Calculated properties

* Nb<sub>2</sub>C [P-3m1, #164], +2.4% biaxial (10-10) strain at constant perpendicular cell length: HSE06 mean density of states in a window of roughly ±0.2 eV centred on E<sub>F</sub> 0.218 states/eV per atom, average Fermi velocity 3.708 10⁵ m/s, strain-induced change in total energy 26.57 meV per atom, mean in-plane stress σ<sub>∥</sub> (positive = tensile) 12.29 GPa
* GaZnSrGe<sub>2</sub> [I-4m2, #119], constrained to the SrMgGaGe<sub>2</sub> lattice: r²SCAN mean density of states in a window of roughly ±0.2 eV centred on E<sub>F</sub> 0.336 states/eV per atom, orientationally averaged unscreened plasma frequency 4.782 eV, intraband plasma frequency ω<sub>p</sub> (E ∥ ab) 4.282 eV, intraband plasma frequency ω<sub>p</sub> (E ∥ c) 5.653 eV, direction-averaged ρλ 17.65 10⁻¹⁶ Ω m², ρλ perpendicular to the c-axis 21.05 10⁻¹⁶ Ω m²
* AlMn<sub>2</sub>Ge [I4mm, #107]: HSEsol (remark: doubtful: the average over energy may be far from the value at the Fermi level itself, and can even change the other way) mean density of states in a window of roughly ±0.2 eV centred on E<sub>F</sub> 0.240 states/eV per atom
* Ag<sub>3</sub>Cd<sub>2</sub>Sr [P6/mmm, #191]: PBEsol mean density of states in a window of roughly ±0.2 eV centred on E<sub>F</sub> 0.316 states/eV per atom, orientationally averaged unscreened plasma frequency 6.140 eV, intraband plasma frequency ω<sub>p</sub> (E ∥ ab) 5.219 eV, intraband plasma frequency ω<sub>p</sub> (E ∥ c) 7.658 eV, direction-averaged ρλ 12.96 10⁻¹⁶ Ω m², ρλ perpendicular to the c-axis 16.65 10⁻¹⁶ Ω m²
* Pd2Cd3 [P-3m1]: HISS mean density of states in a window of roughly ±0.2 eV centred on E<sub>F</sub> 0.274 states/eV per atom
* CoAsS [Pmn21], +3.6% shear strain between [010] and [001]: LDA mean density of states in a window of roughly ±0.2 eV centred on E<sub>F</sub> 0.106 states/eV per atom, strain-induced change in total energy 8.231 meV per atom, shear stress τ 5.218 GPa
* Hf3ZrN3 [R3m]: OFR2 mean density of states in a window of roughly ±0.2 eV centred on E<sub>F</sub> 0.609 states/eV per atom
* Rh<sub>3</sub>Cu [P4/mmm, #123], constrained to the IrRh<sub>3</sub> lattice: r²SCAN mean density of states in a window of roughly ±0.2 eV centred on E<sub>F</sub> 1.069 states/eV per atom, average Fermi velocity 3.730 10⁵ m/s, orientationally averaged unscreened plasma frequency 6.443 eV, intraband plasma frequency ω<sub>p</sub> (E ∥ ab) 6.768 eV, intraband plasma frequency ω<sub>p</sub> (E ∥ c) 5.738 eV, direction-averaged ρλ 6.138 10⁻¹⁶ Ω m²
* SnNi [P2<sub>1</sub>3, #198]: r²SCAN mean density of states in a window of roughly ±0.2 eV centred on E<sub>F</sub> 0.400 states/eV per atom
* LaPdAg2 [R3m], on the lattice of LaPdCu2: LDA mean density of states in a window of roughly ±0.2 eV centred on E<sub>F</sub> 0.449 states/eV per atom, average Fermi velocity 5.221 10⁵ m/s
* PbZnAsSb [Cc, #9]: BEEF-vdW mean density of states in a window of roughly ±0.2 eV centred on E<sub>F</sub> 0.092 states/eV per atom
* RuMoTaW [P4mm, #99], constrained to the TiTaMoRu lattice: HSE06 mean density of states in a window of roughly ±0.2 eV centred on E<sub>F</sub> 0.411 states/eV per atom, average Fermi velocity 4.609 10⁵ m/s
* InIr<sub>3</sub> [I4/mmm, #139]: rev-vdW-DF2 mean density of states in a window of roughly ±0.2 eV centred on E<sub>F</sub> 0.630 states/eV per atom, average Fermi velocity 2.616 10⁵ m/s
* PdNi2Ge4 [R-3m], +4.5% biaxial strain in the (0001) plane, other dimensions held: AM05 mean density of states in a window of roughly ±0.2 eV centred on E<sub>F</sub> 0.390 states/eV per atom
* PdSe [P4<sub>2</sub>/mmc, #131], under 1.5 GPa pressure: vdW-DF3-opt1 mean density of states in a window of roughly ±0.2 eV centred on E<sub>F</sub> 0.331 states/eV per atom, average Fermi velocity 2.610 10⁵ m/s
* Nb<sub>3</sub>TiC<sub>2</sub>P<sub>2</sub> [P3m1, #156]: PBEsol mean density of states in a window of roughly ±0.2 eV centred on E<sub>F</sub> 0.280 states/eV per atom, G<sub>VRH</sub> 154.3 GPa, Hill-averaged Young's modulus 379.0 GPa, elastic constant C<sub>11</sub> 389.6 GPa, elastic constant C<sub>12</sub> 118.8 GPa, elastic constant C<sub>13</sub> 168.0 GPa